First-principles data

CH₃* on Ru(101̄5) at an EtCp precoverage of 1.8 nm⁻² (1.69 nm² surface supercell) was studied in r²SCAN+rVV10//rev-vdW-DF2 (remark: the same calculation in rev-vdW-DF2 missed its lab check on clean surfaces), where its chemisorption or physisorption energy (negative if bound) equals -2.45 eV.

Within optB88-vdW//rev-vdW-DF2, Pt(CH2CHCH2)2 adsorbed on Si-terminated PtSi(011) (axes b < a < c) precovered with 5.7 Cl per nm² (1.58 nm² cell) (remark: the same calculation in rev-vdW-DF2 missed its lab check on clean surfaces) is found to have a chemisorption or physisorption energy (negative if bound) of -0.76 eV and a change in adsorption energy relative to the clean surface (positive = weaker binding) of 3.18 eV.

Within optB88-vdW//rev-vdW-DF2, SiH3Br adsorbed on Si-terminated HfSi(210) (axes b < c < a) (remark: the same calculation in rev-vdW-DF2 missed its lab check; some starts fell apart, so it may be short-lived) is found to have a chemisorption or physisorption energy (negative if bound) of -1.67 eV and an energy of formation from SiH₄(g), HBr(g) and H₂(g) of -2.43 eV.

Sc(N(CH3)2)3 adsorbed on Al/Sc-terminated Al3Sc(111) precovered with 3.4 N(CH3)2 per nm² (2.03 nm² cell) was studied in r²SCAN+rVV10//rev-vdW-DF2 (remark: the same calculation in rev-vdW-DF2 missed its lab check on clean surfaces; the layer rearranges into a higher form than its reference, and a lower one may exist; an adsorbed state may be short-lived), where its chemisorption or physisorption energy (negative if bound) equals -1.42 eV and its change in adsorption energy relative to the clean surface (positive = weaker binding) equals 1.52 eV.

Mo(CH2CHCH2)Cp(CO)2 adsorbed on Mo(110) precovered with 11.4 O per nm² (1.75 nm² cell) was studied in RPBE//rev-vdW-DF2 (remark: the same calculation in rev-vdW-DF2 missed its lab check on clean surfaces; the layer rearranges into a higher form than its reference, and a lower one may exist; the layer has a lower arrangement that the search missed), where its chemisorption or physisorption energy (negative if bound) equals 1.85 eV.

Within RPBE//rev-vdW-DF2, I adsorbed on the Si-terminated (112) surface of tetragonal WSi₂ with 6.4 preadsorbed Br atoms per nm² (1.24 nm² surface supercell) (remark: the same calculation in rev-vdW-DF2 missed its lab check on clean surfaces; the surface itself rearranges; the layer rearranges into a higher form than its reference, and a lower one may exist; the layer has a lower arrangement that the search missed) is found to have a chemisorption or physisorption energy (negative if bound) of -1.15 eV and a change in adsorption energy relative to the clean surface (positive = weaker binding) of 1.21 eV.

Within rev-vdW-DF2//r²SCAN+rVV10, NF₃ on the chlorinated rutile TiO₂(110) surface carrying 2.6 terminal and 2.6 bridging Cl atoms per nm² (non-dissociative adsorption, θ = 0.87 nm⁻²) (remark: not checked against measurements; depends on the slab's thickness) is found to have an E_slab+ads − E_slab − E_ads,free of -0.33 eV.

O2 adsorbed on Ir(111) precovered with 1.2 (Cp) per nm² (1.61 nm² cell) was studied in r²SCAN+rVV10//rev-vdW-DF2 (remark: the same calculation in rev-vdW-DF2 missed its lab check on clean surfaces), where its chemisorption or physisorption energy (negative if bound) equals -1.58 eV.

EtOH adsorbed on TiN(111), with a full layer of F in the places of the next N (non-dissociative adsorption, θ = 1.08 nm⁻²) was studied in rev-vdW-DF2 (remark: not checked against measurements; an idealized termination), where its E_slab+ads − E_slab − E_ads,free equals -0.23 eV.

SiH₃CH₃ on Si-terminated TaSi₂(101̄2) with 15.7 F atoms per nm² preadsorbed (1.53 nm² surface supercell) was studied in optB88-vdW//rev-vdW-DF2 (remark: the same calculation in rev-vdW-DF2 missed its lab check on clean surfaces; the surface itself rearranges; the layer rearranges into a lower form than its reference; the layer has a lower arrangement that the search missed; the search may have missed a lower arrangement of the layer; may include a further rebuilding of the surface), where its chemisorption or physisorption energy (negative if bound) equals -0.37 eV.

Within RPBE//rev-vdW-DF2, the H₂/RhAl(110) adsorption system (Al/Rh-terminated, 15.8 Al/nm² preadsorbed) (1.01 nm² surface supercell) (remark: the same calculation in rev-vdW-DF2 missed its lab check on clean surfaces) is found to have a chemisorption or physisorption energy (negative if bound) of 0.02 eV.

N₂ adsorbed on Rh(111) precovered with 1.3 hfac per nm² (1.57 nm² cell, hfac: hexafluoroacetylacetonate) was studied in optB88-vdW//rev-vdW-DF2 (remark: the same calculation in rev-vdW-DF2 missed its lab check on clean surfaces), where its chemisorption or physisorption energy (negative if bound) equals -0.72 eV.

ZrCl₄ adsorbed on fluorinated bixbyite In₂O₃(111) with 10.1 F per nm² (non-dissociative adsorption, θ = 0.56 nm⁻²) was studied in r²SCAN+rVV10 (remark: not checked against measurements; one of several forms of this termination; a bond of the surface opens), where its E_slab+ads − E_slab − E_ads,free equals -2.52 eV.

Ta(NMe2)5 adsorbed on Ge(100)-(2×1), with one OH and one H on each dimer, and every OH on the same side of the row (coverage 0.78 per nm², intact) was studied in RPBE-D3//r²SCAN+rVV10 (remark: not checked against measurements; at best metastable, as a reacted form is lower in r2SCAN+rVV10), where its E_slab+ads − E_slab − E_ads,free equals -0.73 eV.

SiMe3(OMe) adsorbed on Si(111), with one H on each top Si atom (non-dissociative adsorption, θ = 0.87 nm⁻²) was studied in r²SCAN+rVV10 (remark: not checked against measurements), where its E_slab+ads − E_slab − E_ads,free equals -0.30 eV.

Within rev-vdW-DF2, AlI3 adsorbed on Al-terminated γ-TiAl(110) precovered with 3.7 CH3CH(CH3)O per nm² (1.37 nm² surface supercell) (remark: this method missed its lab check on clean surfaces; the surface itself rearranges; the layer rearranges into a higher form than its reference, and a lower one may exist; it may split as it lands; the search may have missed a lower arrangement of the layer) is found to have a chemisorption or physisorption energy (negative if bound) of -0.79 eV.

acetic acid adsorbed on bare β-Si3N4(10-10) (coverage 0.76 per nm², intact) was studied in rev-vdW-DF2//r²SCAN+rVV10 (remark: not checked against measurements; at best metastable, as a reacted form is lower in r2SCAN+rVV10; a bond of the surface opens), where its E_slab+ads − E_slab − E_ads,free equals -2.79 eV.

WOCl4 adsorbed on bare monoclinic ZrO2(-111) (coverage 0.75 per nm², intact) was studied in rev-vdW-DF2//r²SCAN+rVV10 (remark: not checked against measurements; partly dissociated, with a bond stretched by over 18%), where its E_slab+ads − E_slab − E_ads,free equals -2.67 eV.

GaMe3 adsorbed on fluorinated α-Al2O3(0001), with 5.1 terminal F and 5.1 bridging F per nm² (non-dissociative adsorption, θ = 0.73 nm⁻²) was studied in RPBE-D3//r²SCAN+rVV10 (remark: not checked against measurements; partly dissociated, with a bond stretched by over 18%; at best metastable, as a reacted form is lower in r2SCAN+rVV10; a bond of the surface opens), where its E_slab+ads − E_slab − E_ads,free equals -0.73 eV.

CH3I adsorbed on Al/Cu-terminated η2-CuAl(001) (axes b < c < a) was studied in optB88-vdW//rev-vdW-DF2 (remark: the same calculation in rev-vdW-DF2 missed its lab check), where its chemisorption or physisorption energy (negative if bound) equals -0.65 eV and its energy of formation from CH₄(g), HI(g) and H₂(g) equals -0.02 eV.

N(CH₃)₂-precovered (3.6 nm⁻²), Al-terminated Al₃Ta(110) with adsorbed Al(CH₃)₃ (1.4 nm² surface supercell) was studied in r²SCAN+rVV10//rev-vdW-DF2 (remark: the same calculation in rev-vdW-DF2 missed its lab check on clean surfaces; it may split as it lands), where its chemisorption or physisorption energy (negative if bound) equals -0.57 eV.

Ti(CH3)Cl3 adsorbed on Al-terminated Al3Ti(110) was studied in optB88-vdW//rev-vdW-DF2 (remark: the same calculation in rev-vdW-DF2 missed its lab check), where its chemisorption or physisorption energy (negative if bound) equals -2.25 eV and its formation energy taking Ti(s), CH₄(g), HCl(g) and H₂(g) as the reference states equals -5.42 eV.

Si2Cl6 adsorbed on Si-terminated CoSi2(111) precovered with 16.1 Si per nm² (1.12 nm² cell) was studied in rev-vdW-DF2 (remark: this method missed its lab check on clean surfaces), where its chemisorption or physisorption energy (negative if bound) equals -0.48 eV and its change in adsorption energy relative to the clean surface (positive = weaker binding) equals 0.02 eV.

BCl3 adsorbed on AlN(0001), with OH on three in four of the top Al atoms and H2O on the rest (coverage 1.00 per nm², intact) was studied in RPBE-D3//r²SCAN+rVV10 (remark: not checked against measurements; the slab has an unscreened polarization field; the surface is metastable, as it has a lower form; a bond of the surface opens), where its E_slab+ads − E_slab − E_ads,free equals -1.37 eV.